Simulation summary

| formula | symmetry | case | method | result |
|---|---|---|---|---|
| Cu2Au2Sn intermetallic | P4/mbm | Au-197 Moessbauer spectrometry | r2SCAN meta-GGA | gold quadrupole splitting Δ 1.31 mm/s; EFG tensor eigenvalue Vzz for Au 12.2 ×10²¹ V/m²; quadrupole asymmetry parameter for gold 0.27 |
| barium lanthanum gold telluride BaLaAuTe3 | Pnma | Au-197 Moessbauer spectrometry | r2SCAN+rVV10 | gold quadrupole splitting Δ -0.69 mm/s; EFG tensor eigenvalue Vzz for Au -6.21 ×10²¹ V/m²; quadrupole asymmetry parameter for gold 0.51 |
| rubidium bismuth gold chloride Rb2BiAuCl6 | P1 | Au-197 Moessbauer spectrometry | r2SCAN+rVV10 | gold quadrupole splitting Δ -3.98 mm/s; EFG tensor eigenvalue Vzz for Au -37.4 ×10²¹ V/m²; quadrupole asymmetry parameter for gold 0.15 |
| LiAgIrF6 | C2/c | 193Ir Mössbauer spectrum | r2SCAN meta-GGA | iridium quadrupole splitting Δ -6.15 mm/s; EFG tensor eigenvalue Vzz for Ir -39.8 ×10²¹ V/m²; quadrupole asymmetry parameter for iridium 0.12 |
| Ta3Pd7Au2 intermetallic | I4/mmm | Au-197 Moessbauer spectrometry | r2SCAN meta-GGA | gold quadrupole splitting Δ -0.55 mm/s; EFG tensor eigenvalue Vzz for Au -5.20 ×10²¹ V/m²; quadrupole asymmetry parameter for gold 0.00 |
| Ca2RhIrSn4 | Amm2 | 193Ir Mössbauer spectrum | r2SCAN meta-GGA | iridium quadrupole splitting Δ -1.59 mm/s; EFG tensor eigenvalue Vzz for Ir -9.81 ×10²¹ V/m²; quadrupole asymmetry parameter for iridium 0.58 |
| Co13Ir2 intermetallic | P-1 | Ir-193 Moessbauer spectrometry | r2SCAN meta-GGA | iridium quadrupole splitting Δ -0.45 mm/s; EFG tensor eigenvalue Vzz for Ir -2.87 ×10²¹ V/m²; quadrupole asymmetry parameter for iridium 0.32 |
| barium iridium tin boride Ba2Ir2Sn2B | C2/m | Ir-193 Moessbauer spectrometry | r2SCAN meta-GGA | iridium quadrupole splitting Δ 0.72 mm/s; EFG tensor eigenvalue Vzz for Ir 4.63 ×10²¹ V/m²; quadrupole asymmetry parameter for iridium 0.23 |
| MnAu2F8 | P-1 | 197Au Mössbauer spectrum | r2SCAN+rVV10 | gold quadrupole splitting Δ -2.25 mm/s; EFG tensor eigenvalue Vzz for Au -19.9 ×10²¹ V/m²; quadrupole asymmetry parameter for gold 0.62 |
| Y3Au2Zn4 intermetallic | C2/m | Au-197 Moessbauer spectrometry | r2SCAN meta-GGA | gold quadrupole splitting Δ 4.24 mm/s; EFG tensor eigenvalue Vzz for Au 39.9 ×10²¹ V/m²; quadrupole asymmetry parameter for gold 0.01 |
| HfZr2Ir intermetallic | I-42m | Ir-193 Moessbauer spectrometry | r2SCAN meta-GGA | iridium quadrupole splitting Δ 4.07 mm/s; EFG tensor eigenvalue Vzz for Ir 24.4 ×10²¹ V/m²; quadrupole asymmetry parameter for iridium 0.72 |
| palladium gold germanide Pd8AuGe2 | Immm | Au-197 Moessbauer spectrometry | r2SCAN meta-GGA | gold quadrupole splitting Δ 0.32 mm/s; EFG tensor eigenvalue Vzz for Au 2.97 ×10²¹ V/m²; quadrupole asymmetry parameter for gold 0.12 |